DFT results

When VWO4 (No. 109) is calculated with r2SCAN+U, the largest local moment is 1.55 μ_B, the volume magnetization μ_0M is 0.53 T and the energy gain of the FM state over the most stable alternative spin configuration is 4.6 meV per magnetic atom.
We ran r2SCAN meta-GGA on Ga4NbO8 (C2/m) and found that its spin polarisation of the current along its most favourable direction is 0.0 %, its maximum altermagnetic splitting ΔE_max is 0.00 eV and its mean altermagnetic band splitting is 0.000 eV.